Computed values

Formula	Symmetry	Theory	Orientationally averaged electronic relative permittivity ε<sub>r</sub>,∞	Isotropically averaged refractive index n(λ → ∞)
MgHgSi<sub>2</sub>P<sub>4</sub>	I-4, No. 82	GGA-PBEsol	11.21	3.347